Crystal	Symmetry	System	Functional	Remark	Result
gas-phase fragmentation of C2F3Br⁺ to F⁺ and neutral CF2CBr	-	parent molecule: bromotrifluoroethylene	ωB97M-V//ωB97X-D3(BJ)	not checked against measurements	0 K dissociation energy 13.10 eV
bare TiN(100) surface	-	reaction IiPr → C9H15N2* + H* (by C-H scission, on the surface's metal atoms; IiPr = 1,3-diisopropylimidazol-2-ylidene), 1.16 nm² of surface per supercell	RPBE//r2SCAN+rVV10	r2SCAN+rVV10 missed its lab check on barriers; crowded by its periodic images	energy barrier with respect to the adsorbed state 1.92 eV
pyrrolidine adsorbed on α-cristobalite SiO2(101) with 4.9 single silanols per nm²	-	coverage 0.61 per nm², intact	r2SCAN+rVV10	-	distortion energy of the surface on adsorption 0.67 eV; E(adsorbate in adsorbed geometry) − E(relaxed free adsorbate) 0.02 eV; adsorbate-surface interaction energy relative to the deformed fragments -1.71 eV; change in nonlocal dispersion energy on adsorption -0.24 eV
germanium (100) surface in the 2×1 reconstruction with one fluorine atom at each end of every dimer	-	etch step (*Ge)2(*GeF)GeF + HF(g) → (*Ge)(*GeF)GeF2 + *GeH (HF breaking the Ge-Ge back bond), simulation box with 1.28 nm² in-plane area	transition-state theory on rev-vdW-DF2//r2SCAN+rVV10	r2SCAN+rVV10 missed its lab check on barriers	log10(r/s⁻¹) for barrier crossing per vacant site from the gas at 1 Torr and 25 °C -14.5; log10(r/s⁻¹) for barrier crossing per vacant site from the gas at 1 Torr and 250 °C -7.0; log10(r/s⁻¹) for barrier crossing per vacant site from the gas at 1 Torr and 600 °C -2.9; log10 of the rate constant in s⁻¹ for reaction from the adsorbed state at 25 °C -12.5; log10 of the rate constant in s⁻¹ for reaction from the adsorbed state at 250 °C -1.8; log10 of the rate constant in s⁻¹ for reaction from the adsorbed state at 600 °C 3.9
SiF2I/C54-TiSi2(111) (Si-terminated)	-	-	r2SCAN+rVV10//rev-vdW-DF2	the same calculation in rev-vdW-DF2 missed its lab check	formation energy w.r.t. HF(g) + SiH4(g) + HI(g) + H2(g) -4.13 eV
coherent V/MgO(100) film-substrate system, with V strained to the bare substrate	-	-	GGA-PBEsol	the same calculation in r2SCAN+rVV10 missed its lab check on wetting	formation energy per atom of monolayer 1 relative to the unstrained bulk metal (negative = wetting) 2.50 eV; Δγ for the first monolayer, bulk-metal reference 4.55 J m-2
gaseous Sc(tfac)3	-	tfac: trifluoroacetylacetonato	PBE0-D3(BJ)	-	shortest center-to-ligand Sc-O distance 2.082 angstrom; maximum Sc-O distance between the central atom and its ligands 2.093 angstrom; IAO charge on the central Sc 1.49 e; Q_Bader of the central Sc 2.22 e
amorphous InGaZnO4	-	O atom (neighbours Ga at 1.83 Å (which has 4 O), Zn at 1.95 Å (4 O), In at 2.06 Å (5 O); 2.53 Å from the defect) at an O vacancy (charge 0; the missing O was bonded to 1 In and 2 Zn; nearest metals Zn at 1.9 Å, In at 1.9 Å, Zn at 2.3 Å, Ga at 2.8 Å and Ga at 3.0 Å)	HSE06 ΔSCF on r2SCAN geometries	not checked against measurements; a learned potential made the glass	O 1s core-level binding energy shift relative to the O average in the defect-free film 0.17 eV
gas-phase reaction CH2NCCH → CH2N + CHC	-	-	rev-vdW-DF2//PBE0-D3(BJ)	not checked against measurements	heat of reaction, ΔH, at 298 K 466.5 kJ mol⁻¹
reaction Ru(Me-amd)2(CO)2* → Ru(Me-amd)(CO)2* + Me-amd* on Al-terminated RuAl(100)	-	Me-amd: N,N'-dimethylacetamidinate	optB88-vdW//rev-vdW-DF2	this method puts whole depositions too far uphill	reaction energy with each species adsorbed separately -3.50 eV
the gas-phase dissociative electron attachment e⁻ + TaMeCl3 → TaMeCl2⁻ + Cl	-	-	B2GP-PLYP-D3(BJ)//ωB97X-D3(BJ)	not checked against measurements; a ground state's spin is unsure	thermodynamic threshold (T = 0 K) 3.57 eV
amorphous hydrogenated silicon with 10 at.% hydrogen content (simulated as H12Si108)	-	one Ar atom, most stable site in a single supercell, center 2.48 Å from the nearest unperturbed host atom, shortest guest–host distance d(Ar–H) = 2.63 Å, static	r2SCAN+rVV10	a learned potential made the glass	ω_harm of the guest (highest mode, fixed host) 110 1/cm; ω_harm of the guest (2nd highest mode, fixed host) 70 1/cm; 3rd highest harmonic frequency of the guest (host atoms fixed) 40 1/cm
face-centered cubic gold	-	-	r2SCAN+SOC	not checked against measurements	specific Sharvin conductance, (001) plane 0.863 ×10¹⁵ S/m²; specific Sharvin conductance, (110) plane 0.899 ×10¹⁵ S/m²; specific Sharvin conductance, (111) plane 0.840 ×10¹⁵ S/m²; ⟨G/A⟩ in the ballistic limit, averaged over all plane normals 0.877 ×10¹⁵ S/m²
bilayer of H-MoSTe (Te-Mo-S from the bottom) on WSe2 sliding from AbA BaB to AbA CbC stacking	-	sites labeled bottom to top, uppercase for anions and lowercase for cations, strained to the same lattice parameter	optB86b-vdW	not checked against measurements	in-plane lattice parameter a 3.317 angstrom; electrostatic potential step change (top − bottom, in vacuum) 28.9 mV; reversible 2D polarisation P_⊥ (half the absolute change in perpendicular dipole moment per unit area) 0.128 pC/m
the gas-phase ligand exchange Zn(CH3)2 + AlH3 → ZnH(CH3) + AlH2(CH3)	-	-	PW6B95-D3(BJ)//ωB97X-D3(BJ)	not checked against measurements	reaction enthalpy ΔH_r (298 K) -16.7 kJ mol⁻¹
PF3 overlayer on NiSi(010) (mixed Ni/Si termination, b < a < c)	-	slab area 1.16 × 10⁻¹⁴ cm² per cell	r2SCAN+rVV10//rev-vdW-DF2	not checked against measurements	mean adsorption energy (per adsorbate, negative for favorable adsorption) at a surface density of 0.9 nm⁻² -1.32 eV; mean adsorption energy (per adsorbate, negative for favorable adsorption) at a surface density of 1.7 nm⁻² -1.34 eV; mean adsorption energy (per adsorbate, negative for favorable adsorption) at a surface density of 2.6 nm⁻² -1.36 eV; mean adsorption energy (per adsorbate, negative for favorable adsorption) at a surface density of 3.5 nm⁻² -1.38 eV; mean adsorption energy (per adsorbate, negative for favorable adsorption) at a surface density of 6.1 nm⁻² -1.12 eV
the gas-phase reaction CH3C(NH)NH2 → NH2CNH + CH3	-	-	a collision-limit estimate on ωB97M(2)//PBE0-D3(BJ) with Lindemann falloff	not checked against measurements	log k upper limit (base 10, k in s⁻¹) at 300 °C and 100 Pa N2 -16.1
the reaction CH3CC* + O* → CH2CC* + OH* on Mo(321)	-	-	optB88-vdW//rev-vdW-DF2	the same calculation in rev-vdW-DF2 missed its lab check	E_act vs. separately adsorbed reactants 1.46 eV
indium zinc oxide (amorphous, 1 In per 3 Zn)	-	12 non-hydroxyl O atoms (those within 4 Å of the defect) at interstitial H (charge -1; as a hydroxyl; nearest metals Zn at 2.4 Å, Zn at 2.5 Å, Zn at 2.6 Å, Zn at 2.6 Å and Zn at 2.7 Å)	r2SCAN meta-GGA	not checked against measurements; a learned potential made the glass; it may ionize in a larger cell; metals trap two of the electrons, and in HSE06 such forms are almost never as stable as charge +1; without the cell's charged background, about 0.2 eV higher per unit of positive charge	average initial-state O 1s BE shift vs. the same atoms in the defect-free cell -0.07 eV
bare W(110) slab	-	reaction Mo(CO)6 → Mo(CO)6* (between the inhibitors) at a full inhibitor layer of bis(dimethylamino)dimethylsilane (bound by SiMe2(NMe2)2 → SiC4H12N* + C2H6N*; 1.3 per nm²), 1.48 nm² of surface per supercell	rev-vdW-DF2//r2SCAN+rVV10	not checked against measurements; the inhibitors move aside, over an unknown barrier; the top may be a constrained point on the way into the layer	apparent barrier (transition state vs. separated reactants) 0.12 eV; energy barrier with respect to the adsorbed state 0.48 eV
initially bare monoclinic ZrO2(-111), after replacing 1.5 O per nm² by 2 Br each	-	1.33 nm² cell	r2SCAN+rVV10	from a provisional projection	initial-state average ICOHP of the back bonds to O left unbroken, for surface Zr that gains 1 added Br neighbours -3.97 eV; final-state average ICOHP of the unbroken back bonds to O of surface Zr atoms having 1 added Br neighbours -4.04 eV
hydroxylated α-Al2O3(0001) (15.3 bridging OH/nm²)	-	Hf atom (in Br3Hf; bonded to 3 Br, and to 3 O of the surface) of the adsorbed product of the step O-H* + HfBr4 → O-HfBr3* + HBr, θ = 0.73 nm⁻²	r2SCAN+rVV10	the product may have lower forms	shortest Hf–Br bond 2.56 angstrom; max. Hf-Br bond distance 2.61 angstrom; length of the shortest bond from hafnium to surface oxygen 1.97 angstrom; distance from Hf to the farthest surface O atom bonded to it 2.24 angstrom; height relative to the topmost heavy atom of the surface before adsorption 1.6 angstrom
gas-phase ligand exchange Rh(C2H4)2Cp + AlH3 → RhH(C2H4)2 + AlH2Cp	-	-	ωB97X-D3(BJ)	-	r(Rh–H) for the bond formed in the first product 1.50 angstrom; Mayer bond order (MBO) of the newly formed Rh–H bond in the first product 0.97; Rh Hirshfeld charge (first product) 0.31 e; d(Al–C) of the new bond in the second product 2.23 angstrom; Mayer bond order of the new Al-C bond in the second product 1.88; Hirshfeld charge of the aluminum atom in the second product 0.40 e
tetragonal titanium aluminide	P4/mmm, no. 123	oxygen trapped by the aluminum vacancy, 1 Al and 4 Ti around O, one Ti hop giving V_Ti + Ti_Al, vacancy E_f included, O uptake from H2O with H2 evolution, removed Al relative to its elemental phase	r2SCAN meta-GGA	not checked against measurements; run without spin, though r2SCAN would give the crystal moments	solution energy E_sol excluding zero-point energy 0.43 eV; E_sol (with ZPE) 0.20 eV
the reaction CHOH* → HCO* + H* on Al/Ir-terminated IrAl(110)	-	-	r2SCAN+rVV10//rev-vdW-DF2	not checked against measurements	reaction energy with each species adsorbed separately -0.65 eV
gaseous HfH3⁻	-	singlet, anion of: hafnium trihydride	ωB97X-D3(BJ)	a ground state's spin is unsure	E_ZPE 0.299 eV
NbP	I41md	free-standing 0.66 nm thick (112) film, 6 atomic layers, unlike faces with the top one Nb-terminated, 300 K, current along [11-1]	RPBE on rescaled r2SCAN geometries	not checked against measurements; functionals differ widely on its moments	ballistic-limit G/W 3.37 G₀/nm; Sharvin conductance per unit cross section G_Sh/A 0.396 ×10¹⁵ S/m²; conductance per unit cross section relative to bulk in the ballistic limit 10.7; σ/σ_bulk (same constant τ) 6.35; majority-spin fraction of the ballistic conductance 44 %
hexagonal Pt5Ca	P6/mmm, no. 191	monocrystalline with (11-20) top facet, current flow along [0001], zero surface specularity	r2SCAN + a Boltzmann size-effect model	not checked against measurements; its bulk resistivity comes from a calculation that missed its lab check	line resistivity at 295 K (5 nm CD, aspect ratio 1) 20.4 uOhm cm; line resistivity at 295 K (10 nm CD, aspect ratio 1) 17.3 uOhm cm; line resistivity at 295 K (20 nm CD, aspect ratio 1) 15.4 uOhm cm
C	Fd-3m	F on C's site, charge 0, spin 3/2, about C3v symmetry, nucleus: C with 4 C at 1.53 to 1.55 Å, 2.32 Å from the atom with the most spin, mean of 6 alike	r2SCAN on HSE06 geometries	a state with opposed spins is lower; not HSE06's ground state; in a test radical the isotropic part was over 25% off the all-electron value	¹³C Fermi contact term a 14.1 MHz; anisotropic ¹³C HFC A_aniso (A∥ = A_iso + 2A_aniso) 1.53 MHz
the gas-phase dissociation C5Me5H⁺ → C9H13⁺ (SMILES CC1=C(C)C(C)=C(C)[CH]1) + CH3	-	parent molecule: pentamethylcyclopentadiene	ωB97M-V//ωB97X-D3(BJ)	not checked against measurements; a ground state's spin is unsure	0 K dissociation energy 3.00 eV
gas-phase dissociative ionization e⁻ + AlMe2(OCH2CF3) → AlMe2⁺ + OCH2CF3 + 2 e⁻	-	-	B2GP-PLYP-D3(BJ)//ωB97X-D3(BJ)	not checked against measurements	thermodynamic threshold (T = 0 K) 11.32 eV
SiO2 on Si0.5Ge0.5(001) biaxially strained to the Si lattice constant	-	Ge atom (bonded to 1 B at 2.07 Å, 2 Si at 2.43 to 2.44 Å and 1 Ge at 2.44 Å; bonded to the added B; 2.0 Å into the Si0.5Ge0.5 from the interface) at a Si dangling bond (backed by two Si and one Ge, a centre of the Pb family) with B in place of the Si (charge -1; spin moment 1 μB; 1.1 Å into the Si0.5Ge0.5 from the interface) in a stack	r2SCAN ΔSCF on HSE06 geometries	atoms' shifts narrowly missed their lab check; one small model of the interface; the alloy is an ordered stand-in; the mean of any spin-split line	XPS binding-energy shift of Ge 2p from the same atom's defect-free value -0.54 eV